First-principles data

DFT (PBEsol) predicts that BaGe₃O₄ in P6̄2c (under biaxial strain of +2.4% in the (101̄0) plane) has an average volume per atom of 17 A^3/atom.